We ran r2SCAN on orthorhombic LaZn₅ in Cmmm and found that its shortest Zn–Zn distance is 2.49 Å and its nearest-neighbour bond length d(La–Zn) is 3.06 Å.

We ran r2SCAN on HfCu2Zn in P63/mmc and found that its nearest-neighbour bond length d(Cu–Zn) is 2.50 Å and its nearest-neighbour bond length d(Hf–Cu) is 2.66 Å.

When RbTmTe4 in P4/nbm is calculated with r2SCAN+rVV10, the shortest Te–Te distance is 2.80 Å, the nearest-neighbour bond length d(Tm–Te) is 3.16 Å and the nearest-neighbour bond length d(Rb–Te) is 3.73 Å.

We ran r2SCAN on hexagonal Sc₄GaN₃ in P6₃/mmc and found that its nearest-neighbour bond length d(Sc–N) is 2.18 Å and its nearest-neighbour bond length d(Sc–Ga) is 2.95 Å.